Calculated properties

Li2VNbO6 in R-3, on the lattice of Li2TaNbO6; LDA; avg. NN distance rNN 1.930 Å; ⟨dNN⟩ (V site, 6-fold coordination) 1.881 Å
MgAg₄Sn in F-43m, no. 216, with the lattice vectors of MgCu₄Sn; PBE; avg. NN distance rNN 2.647 Å; ⟨dNN⟩ (Ag site, 6-fold coordination) 2.506 Å
rhombohedral perovskite BiAlO₃, (0001) plane strained biaxially by +2%, remaining dimensions unchanged; PBEsol; avg. NN distance rNN 1.992 Å; minimum distance from O to its nearest neighbors 1.906 Å; d_max from O to its first coordination shell 1.994 Å
ordered Cd₀.₂Zn₀.₈S in R3m, no. 160, +2.25% [0001] uniaxial strain, lateral dimensions fixed; PBEsol; avg. NN distance rNN 2.361 Å; minimum distance from Cd to its nearest neighbors 2.485 Å; d_max from Cd to its first coordination shell 2.542 Å
Ca₃WO₆ in R-3, no. 148, (0001) plane strained biaxially by +2%, remaining dimensions unchanged; r2SCAN; avg. NN distance rNN 2.061 Å; minimum distance from W to its nearest neighbors 1.943 Å; d_max from W to its first coordination shell 1.950 Å
ordered Mg₀.₅Cd₀.₅Te in Pmn2₁, no. 31, with the lattice vectors of MgZnTe₂; PBE; avg. NN distance rNN 2.732 Å; ⟨dNN⟩ (Cd site, 4-fold coordination) 2.777 Å
In₃Cu₅O₄ in Cm, no. 8, (010) plane strained biaxially by -3%, remaining dimensions unchanged; PBEsol; avg. NN distance rNN 1.894 Å; minimum distance from O to its nearest neighbors 1.773 Å; d_max from O to its first coordination shell 1.865 Å
HfZrN₂Br₂, two-dimensional crystal, +1.5% in-plane uniaxial strain perpendicular to the shortest lattice vector; LDA; avg. NN distance rNN 2.348 Å; vertical height h between the lowest and highest atoms 6.429 Å; minimum distance from Br to its nearest neighbors 2.823 Å; d_max from Br to its first coordination shell 3.169 Å; in-plane transverse strain -0.613 %
Hg₃Se₂Te in Imm2, no. 44, with the lattice vectors of Cd₃Se₂Te; PBE; avg. NN distance rNN 2.710 Å; ⟨dNN⟩ (Hg site, 4-fold coordination) 2.738 Å
Ti₅Ga₄ in P6₃/mcm, no. 193, (0001) plane strained biaxially by -2.4%, remaining dimensions unchanged; r2SCAN; avg. NN distance rNN 2.599 Å; minimum distance from Ga to its nearest neighbors 2.569 Å; d_max from Ga to its first coordination shell 2.778 Å
Ru₂PtAg in P3m1, no. 156, (0001) plane strained biaxially by +3%, remaining dimensions unchanged; r2SCAN; avg. NN distance rNN 2.706 Å; minimum distance from Ag to its nearest neighbors 2.829 Å; d_max from Ag to its first coordination shell 2.960 Å
ZrTiMo4N6 in P-3m1, +2.25% biaxial strain in the (0001) plane, other dimensions held; PBEsol; avg. NN distance rNN 2.185 Å; minimum distance from Ti to its nearest neighbors 2.154 Å; d_max from Ti to its first coordination shell 2.154 Å
FeSbCl in Pmn2₁, no. 31, with the lattice vectors of FeBiCl; PBEsol; avg. NN distance rNN 2.468 Å; ⟨dNN⟩ (Sb site, 3-fold coordination) 2.639 Å
ordered Sc₀.₆Al₀.₄N in C2/m, no. 12, (100) plane strained biaxially by +3%, remaining dimensions unchanged; r2SCAN; avg. NN distance rNN 2.102 Å; minimum distance from N to its nearest neighbors 2.057 Å; d_max from N to its first coordination shell 2.367 Å
Fe₃Ga in Fm-3m, no. 225, with the lattice vectors of Fe₃Si; PBEsol; avg. NN distance rNN 2.395 Å; ⟨dNN⟩ (Ga site, 8-fold coordination) 2.395 Å
ordered Hf₀.₅Zr₀.₅O₂ in P-4m2, no. 115, +3% [001] uniaxial strain, lateral dimensions fixed; PBE; avg. NN distance rNN 2.063 Å; minimum distance from Hf to its nearest neighbors 2.057 Å; d_max from Hf to its first coordination shell 2.057 Å
alpha-Si₃N₄, -3% [1-100] uniaxial strain, lateral dimensions fixed; PBEsol; avg. NN distance rNN 1.716 Å; minimum distance from Si to its nearest neighbors 1.708 Å; d_max from Si to its first coordination shell 1.741 Å
24R-ZnS, (11-20) plane strained biaxially by +3%, remaining dimensions unchanged; PBE; avg. NN distance rNN 2.396 Å; minimum distance from S to its nearest neighbors 2.395 Å; d_max from S to its first coordination shell 2.422 Å
Ca₃AsBiO₇ in I4mm, no. 107, with the lattice vectors of Ca₃AsTaO₇; PBE+D3(BJ); avg. NN distance rNN 2.067 Å; ⟨dNN⟩ (Bi site, 6-fold coordination) 2.105 Å
MnZnS₂ in Cm, no. 8, (001) plane strained biaxially by +1%, remaining dimensions unchanged; PBE; avg. NN distance rNN 2.366 Å; minimum distance from Mn to its nearest neighbors 2.358 Å; d_max from Mn to its first coordination shell 2.424 Å
ScBN₂ in P-62m, no. 189, with the lattice vectors of AlBN₂; rev-vdW-DF2; avg. NN distance rNN 1.526 Å; ⟨dNN⟩ (Sc site, 3-fold coordination) 1.888 Å
TiMoC in I-4m2, no. 119, (001) plane strained biaxially by +1%, remaining dimensions unchanged; PBE; avg. NN distance rNN 2.045 Å; minimum distance from Mo to its nearest neighbors 2.000 Å; d_max from Mo to its first coordination shell 2.160 Å
Pb4As in I4/mmm, +3% shear strain between [100] and [001]; PBE; avg. NN distance rNN 3.243 Å; minimum distance from Pb to its nearest neighbors 3.122 Å; d_max from Pb to its first coordination shell 3.762 Å
Ni₂B in I4/mcm, no. 140, (100) plane strained biaxially by +2%, remaining dimensions unchanged; PBE; avg. NN distance rNN 2.149 Å; minimum distance from Ni to its nearest neighbors 2.149 Å; d_max from Ni to its first coordination shell 2.786 Å
Fe₂CoCu in Pmmm, no. 47, with the lattice vectors of Fe₂CoPd; PBEsol; avg. NN distance rNN 2.522 Å; ⟨dNN⟩ (Cu site, 12-fold coordination) 2.604 Å
NbReP in Pnma, on the lattice of NbMnP; PBE; avg. NN distance rNN 2.394 Å; ⟨dNN⟩ (Re site, 12-fold coordination) 2.648 Å
ZnCdAl in P4mm, no. 99, -3% [110] uniaxial strain, lateral dimensions fixed; PBEsol; avg. NN distance rNN 2.652 Å; minimum distance from Zn to its nearest neighbors 2.658 Å
Sn4SeTe7 in Pm, on the lattice of W4SeTe7; PBE+D3(BJ); avg. NN distance rNN 2.802 Å; ⟨dNN⟩ (Sn site, 8-fold coordination) 3.062 Å
Fe₂Ni₅ in C2/m, no. 12, (001) plane strained biaxially by +4.5%, remaining dimensions unchanged; PBEsol; avg. NN distance rNN 2.488 Å; minimum distance from Ni to its nearest neighbors 2.460 Å; d_max from Ni to its first coordination shell 2.579 Å
In₃GaAsSb₃ in Pmm2, no. 25, +1.6% [010] uniaxial strain, lateral dimensions fixed; PBEsol; avg. NN distance rNN 2.722 Å; minimum distance from Sb to its nearest neighbors 2.692 Å; d_max from Sb to its first coordination shell 2.812 Å
Cs2ZrF6 in P-3m1; PBEsol (remark: doubtful); avg. NN distance rNN 2.251 Å; ⟨dNN⟩ (Zr site, 6-fold coordination) 2.014 Å
ReTe₂, two-dimensional crystal; PBE; avg. NN distance rNN 2.699 Å; vertical height h between the lowest and highest atoms 3.299 Å; a-axis lattice constant 3.700 Å; ⟨dNN⟩ (Re site, 6-fold coordination) 2.699 Å